DFT results

| Formula | Symmetry | System | Method | Result |
|---|---|---|---|---|
| BaTiO3 | Amm2 | interstitial Li | the study of a defect (r2SCAN, against HSE06's band edges, with one trapped carrier's self-interaction removed) | ΔE_f of the defect at midgap under optimal growth conditions for its formation -0.15 eV; interstitial formation energy at mid-gap (elemental reference) -0.56 eV |
| 4H-silicon carbide | - | selenium substitutional on silicon (Se_{Si}) | the study of a defect (r2SCAN, against HSE06's band edges) | ΔE_f of the defect at midgap under optimal growth conditions for its formation 5.25 eV; defect formation energy E_f (most stable site, E_F at mid-gap, growth conditions favoring the defect) 5.25 eV |
| m-hafnia | - | gold interstitial defect (Auᵢ) | the study of a defect (r2SCAN, against HSE06's band edges) | ΔE_f of the defect at midgap under optimal growth conditions for its formation 5.86 eV; gold interstitial defect formation energy relative to the pure element, with the Fermi level at midgap 5.86 eV |
| rock salt aluminum nitride | - | calcium substitutional on aluminum (Ca_{Al}) | the study of a defect (r2SCAN, against HSE06's band edges) | ΔE_f of the defect at midgap under optimal growth conditions for its formation 2.07 eV |
| MgBeSi₂P₄ | I4̄, #82 | germanium substitutional on phosphorus (Ge_{P}) | the study of a defect (r2SCAN, against HSE06's band edges) | ΔE_f of the defect at midgap under optimal growth conditions for its formation 1.39 eV; defect formation energy E_f (most stable site, E_F at mid-gap, growth conditions favoring the defect) 1.39 eV |
| Ag₂CuAsO₄ | P1, #1 | zinc interstitial defect (Znᵢ) | the study of a defect (r2SCAN, against HSE06's band edges) | ΔE_f of the defect at midgap under optimal growth conditions for its formation 2.07 eV; interstitial formation energy at mid-gap (elemental reference) -0.72 eV |
| BaAlBO₄ | Cm, #8 | nitrogen substitutional on oxygen (N_{O}) | the study of a defect (r2SCAN, against HSE06's band edges) | ΔE_f of the defect at midgap under optimal growth conditions for its formation 2.33 eV |
| ZnBe₂Se₃ (zinc beryllium selenide) | Cc, #9 | nitrogen substitutional on selenium (N_{Se}) | the study of a defect (r2SCAN, against HSE06's band edges) | ΔE_f of the defect at midgap under optimal growth conditions for its formation 1.33 eV |